With r²SCAN, we obtain for Zr₂Cr₄Si₅ (Ibam, orthorhombic) a density of 5.70 g/cm³, an energy above competing phases of 18 meV/atom, a cohesive energy of 4.91 eV/atom and a states at Fermi level of 0.47 per eV per atom.